Simulation summary

When InAl3PAs3 in No. 156 is calculated with HISS, the computed electronic band gap is 2.0 eV. We ran rev-vdW-DF2 on WMo3S4Se4 in No. 187 and found that its computed largest gap near E_F is 0.589 eV and its computed highest occupied to lowest unoccupied eigenvalue gap is 0.589 eV. When Nb2Ir2In in P4/mbm is calculated with PET-OMat-S (machine-learned potential), the second-order elastic constant C44 is 81.98 GPa, the isotropic Poisson ratio (VRH) is 0.367, the v_L (polycrystal) is 4.598 km s⁻¹, the transverse wave speed c_T in a polycrystalline solid is 2.110 km s⁻¹ and the Debye temperature from elastic constants is 270.9 K. We ran DFT (PBEsol) on the SrScCuSeTe2 (110) surface in No. 63 (film 11.9 angstroms in thickness) and found that its surface energy per unit area is 0.5 J m⁻².